Ca3NiMnO6 in R-3c, #167 was studied in r²SCAN+U, where its bulk modulus equals 134 GPa.

Within r2SCAN, Mn7SiSb2 in I4mm is found to have a volume of 16.3 Å³/atom.

The (11-20) surface of MnFe5Si4 in R-3m was studied in r2SCAN, where its work function equals 4.74 eV.

Within r2SCAN, NdCoOsSi2 in I-4m2, #119 is found to have a formation energy of -0.73 eV/atom.

Sr3RhPt2Sn3 in P-62m was studied in r2SCAN, where its density equals 8.58 g/cm³, its energy above competing phases equals 34 meV/atom, its cohesive energy equals 4.36 eV/atom and its states at Fermi level equals 0.33 per eV per atom.

Within r2SCAN, ZrGe in Cmcm, #63 is found to have a density of 7.25 g/cm³, an energy above competing phases of 12 meV/atom, a cohesive energy of 5.65 eV/atom and a states at Fermi level of 0.29 per eV per atom.

Within LDA, Mg5Rh2Pd in Immm, #71 is found to have a density of 5.83 g/cm³ and a states at Fermi level of 0.29 per eV per atom.

The (111) surface of Zr2Ni6Rh in C2/m was studied in r2SCAN, where its surface energy equals 2.36 J/m2.

The (111) surface plane of ZrIr2Zn in P4/mmm, #123 was studied in r2SCAN, where its work function equals 4.73 eV.

Cd3In3As2PSe3 in P3m1, #156 was studied in HSE06, where its calculated band gap equals 0.82 eV.

Within r²SCAN+rVV10, BaGa4Se7 in Pc, #7 is found to have a bulk modulus of 36 GPa.

Sm4(HO2)(SeO4)4(OH)3 in P1, #1 was studied in r²SCAN+rVV10, where its hole self-trapping energy equals 1.50 eV and its depth of the self-trapped hole's level equals 2.92 eV.

Within PBEsol, Na2Hf3N4 in R-3m, #166 is found to have a density of 8.38 g/cm³, an energy above competing phases of 39 meV/atom and a states at Fermi level of 0.19 per eV per atom.

Within r2SCAN, BeHfN2 in P3m1, #156 is found to have a formation energy of -1.46 eV/atom.

Within r2SCAN, Mn2AlC in P-3m1, #164 is found to have a density of 5.40 g/cm³, a cohesive energy of 4.49 eV/atom and a states at Fermi level of 0.391 per eV per atom.

Pt4Bi3Sb5 in R3 was studied in r2SCAN, where its bulk modulus equals 106 GPa.

A neutral missing O atom in Zn4O3S in I-42m, #121 was studied in r2SCAN, where its change of the net moment by a vacancy equals 0.00 μB.

Sr3Sc4Zn10 in P-6m2, #187 was studied in r²SCAN+rVV10, where its volume equals 22.9 Å³/atom.

Within r2SCAN, Sc2AgGa in Fm-3m, #225 is found to have a formation energy of -0.49 eV/atom.

Within r2SCAN, CsHf2O3N in Imm2 is found to have a density of 8.14 g/cm³ and a cohesive energy of 6.66 eV/atom.

The (20-1) surface plane of Cs2AuH2 in P21/m, #11 was studied in r²SCAN+rVV10, where its surface energy equals 0.24 J/m2.

Within r²SCAN+U, the (011) surface plane of RhVO4 in Cmcm, #63 is found to have a surface energy of 1.27 J/m2.

AgFe(CO3)(SeO3) in R3 was studied in r²SCAN+U+rVV10, where its formation energy equals -1.16 eV/atom.

The (111) surface of Na2TaNbTe4 in Pmmn was studied in r²SCAN+rVV10, where its surface energy equals 0.65 J/m2.

The (001) surface plane of W3Al in P4/nmm, #129 was studied in r2SCAN, where its adsorption energy of whole H2O in r2SCAN equals -0.61 eV.

Within r²SCAN+U+rVV10, the (0001) surface plane of Cr3H3SiCO6 in P-3, #147 is found to have an ionization potential of 5.87 eV.

The (11-22) surface of Ca3PbO in P63/mmc was studied in r2SCAN, where its surface energy equals 0.96 J/m2.

Within r²SCANh, a neutral missing O atom in Na11AgBiNb3O16 in Cm, #8 is found to have a change of the net moment by a vacancy of 0.00 μB.

HfTiTc in I4mm, #107 (non-spin-polarized) was studied in r2SCAN, where its bulk modulus equals 150 GPa.

HfTi3O8 in P-1 was studied in r²SCAN+rVV10, where its calculated least direct gap equals 2.88 eV.

BaTm2O4 in Cmcm was studied in r2SCAN, where its volume equals 15.1 Å³/atom.

La2Os in Pnma, #62 was studied in r2SCAN, where its density equals 9.36 g/cm³, its energy above competing phases equals 7 meV/atom, its cohesive energy equals 5.51 eV/atom and its states at Fermi level equals 0.61 per eV per atom.